Computed values

## interstitial H in non-crystalline In-W oxide of metal ratio In:W = 14:1
HSE06 results
remark: a learned potential made the glass; the activation energy is too high, to judge by measurements on In-Ga-Zn oxides
σEm,LR over samples, from the deepest site, q = +1: 0.18 eV

## interstitial H in non-crystalline In-Sn oxide of metal ratio In:Sn = 9:1
HSE06 (relaxed in HSE06) results
remark: a learned potential made the glass; the activation energy is too high, to judge by measurements on In-Ga-Zn oxides
σEm,LR over samples, from the deepest site, q = +1: 0.17 eV

## an O vacancy in amorphous In-Zn oxide (In:Zn = 1:2)
HISS results
remark: a learned potential made the glass; not checked against measurements
σEm,LR over samples, from the deepest site, q = +2: 0.24 eV